CsRbSnI6 (F-43m) by PBEsol (remark: doubtful: the cell and its end members may not have kept one structure) => Cs2SnI6–Rb2SnI6 mixing energy (Fm-3m endmembers as reference) 0.191 meV/atom